First-principles data

r2SCAN+U predicts that Mo2Ni3Cu2O10 [R-3m, No. 166] has a bulk modulus of 88 GPa. r2SCAN meta-GGA gives LiMnPd2 [Fm-3m] a bulk modulus of 112 GPa. r2SCAN+U gives CoAl3O6 [R3] a bulk modulus of 259 GPa. r2SCAN meta-GGA gives Zn4CuNi3 [Pmm2, No. 25] a bulk modulus of 160 GPa.